Calculated properties

[SevenNet-l3i5 (machine-learned potential)] BaLaTi2O5 (P4/mmm): lowest optical phonon frequency at Γ (imaginary shown as negative) = 76.05 cm^-1
[DFT (PBEsol)] CsKRbP (P63mc, #186): lowest optical phonon frequency at Γ (imaginary shown as negative) = 25.84 cm^-1
[MACE-MPA-0 (machine-learned potential)] Mg3SSeTe (Imm2, #44): lowest optical phonon frequency at Γ (imaginary shown as negative) = 57.56 cm^-1
[DFT (PBEsol)] RbHg2InTe4 (I222): lowest optical phonon frequency at Γ (imaginary shown as negative) = 20.26 cm^-1
[rVV10] InSbSe2 (R3m): lowest optical phonon frequency at Γ (imaginary shown as negative) = 49.77 cm^-1
[DFT (PBEsol)] CuNi5Ge2 (R-3m, #166): lowest optical phonon frequency at Γ (imaginary shown as negative) = 78.38 cm^-1
[DFT (PBEsol)] A-site-ordered perovskite Cu3Cr4YO12: lowest optical phonon frequency at Γ (imaginary shown as negative) = 116.0 cm^-1
[SevenNet-l3i5 (machine-learned potential)] Sn6Ru5Mn (C2/m, #12): lowest optical phonon frequency at Γ (imaginary shown as negative) = 41.71 cm^-1
[DFT (PBEsol)] InSbCl6 (C2/m, #12): lowest optical phonon frequency at Γ (imaginary shown as negative) = -61.40 cm^-1
[MACE-MPA-0 (machine-learned potential)] SnIn2MgO6 (P-6m2, #187): lowest optical phonon frequency at Γ (imaginary shown as negative) = -26.90 cm^-1
[DFT (PBEsol)] MgSbTe2Cl (C2/m): lowest optical phonon frequency at Γ (imaginary shown as negative) = 41.44 cm^-1
[PET-OMAD-S (machine-learned potential)] Mg3Ag5 (C2/m, #12): lowest optical phonon frequency at Γ (imaginary shown as negative) = 69.85 cm^-1
[PET-MAD-S 1.6 (machine-learned potential)] Tl2CaSr2As4 (C2/m, #12): lowest optical phonon frequency at Γ (imaginary shown as negative) = -27.25 cm^-1
[MACE-MPA-0 (machine-learned potential)] Ca2RuAuO6 (R3): lowest optical phonon frequency at Γ (imaginary shown as negative) = 75.68 cm^-1
[PET-OMat-S (machine-learned potential)] MgCu6Ge (P4/mmm, #123): lowest optical phonon frequency at Γ (imaginary shown as negative) = 106.6 cm^-1
[PET-OMat-S (machine-learned potential)] In3Ga2P2Bi3 (R3m, #160): lowest optical phonon frequency at Γ (imaginary shown as negative) = 19.78 cm^-1
[PET-OMAD-S (machine-learned potential)] Sn3Ag4Au2 (P-1, #2): lowest optical phonon frequency at Γ (imaginary shown as negative) = 33.85 cm^-1
[DFT (PBEsol)] Al4Ga3Ba2Ge (P-4m2, #115): lowest optical phonon frequency at Γ (imaginary shown as negative) = 63.49 cm^-1
[DFT-LDA] Pb3H4Br2 (P-3m1, #164): lowest optical phonon frequency at Γ (imaginary shown as negative) = -284.0 cm^-1
[PET-OMat-S (machine-learned potential)] Al4Mn3PdY2 (P-4m2, #115) (remark: doubtful: it relaxed to a cell whose proportions differ from the given one's by over 8%): lowest optical phonon frequency at Γ (imaginary shown as negative) = 78.36 cm^-1
[HSE12] W7V (P4/mmm, #123): lowest optical phonon frequency at Γ (imaginary shown as negative) = 131.1 cm^-1
[DFT (PBEsol)] Ni3Sc2 (Cmce, #64): lowest optical phonon frequency at Γ (imaginary shown as negative) = 47.68 cm^-1
[DFT (PBEsol)] AgK5O2Te (P4/mmm, #123): lowest optical phonon frequency at Γ (imaginary shown as negative) = 64.67 cm^-1, relative permittivity εr (electronic contribution, averaged over directions) = 3.439, static refractive index n(0) averaged over directions = 1.854
[PET-OMAD-S (machine-learned potential)] Zn2SnSiBi4 (I-4, #82): lowest optical phonon frequency at Γ (imaginary shown as negative) = 28.41 cm^-1
[DFT (PBEsol)] Rh3CaGe2 (P6/mmm, #191): lowest optical phonon frequency at Γ (imaginary shown as negative) = 67.72 cm^-1
[MACE-MPA-0 (machine-learned potential)] W3Ti3C4 (P3m1, #156): lowest optical phonon frequency at Γ (imaginary shown as negative) = -73.59 cm^-1
[EAM (force field)] Mo8W (I4/mmm, #139): lowest optical phonon frequency at Γ (imaginary shown as negative) = 120.2 cm^-1
[SevenNet-l3i5 (machine-learned potential)] Y2CoPt3Si4 (P-4m2): lowest optical phonon frequency at Γ (imaginary shown as negative) = 59.17 cm^-1
[PET-MAD-S 1.6+D3(BJ) (machine-learned potential)] C10H8Br2Cl2N2Pd (P-1), at 2 GPa: lowest optical phonon frequency at Γ (imaginary shown as negative) = 44.26 cm^-1
[PET-OMat-S (machine-learned potential)] Ni5PdPtCo (P4/mmm, #123): lowest optical phonon frequency at Γ (imaginary shown as negative) = 110.5 cm^-1
[PET-OMat-S+D3(BJ) (machine-learned potential)] Cu2ZnHfS4 (Pmn21): lowest optical phonon frequency at Γ (imaginary shown as negative) = 42.37 cm^-1
[DFT-LDA] GaNiRhMn (Pmmm, #47): lowest optical phonon frequency at Γ (imaginary shown as negative) = 139.7 cm^-1